First-principles data

AgNO3 in R-3c, on the lattice of NaNO3 by GLLB-SC (remark: doubtful) → CBM effective mass 2.54 m_e
InBr in Cmcm, on the lattice of InI by PBEsol → CBM effective mass 0.25 m_e